LDA predicts that Mg3ZnGe2O8 (space group Cm) (remark: doubtful: it includes the strain energy of another functional's geometry) has an energy of mixing ΔE_mix (reference states: Mg₂GeO₄ and Zn₂GeO₄, both in space group Cmc21) of 1.518 meV/atom.